PBEsol on HSE06 geometries run on wurtzite zinc monoxide [P6_3mc], (Na_Zn + Li_Zn) complex, charge -1, spin 1/2, about C1 symmetry, nucleus: Zn with 4 O at 1.95 to 1.99 Å, 1.99 Å from the atom with the most spin (remark: the isotropic part lacks core polarization) finished: ⁶⁷Zn Fermi contact parameter a = -14.0 MHz, axial component (A∥ − A_iso)/2 of the ⁶⁷Zn hyperfine tensor = -2.19 MHz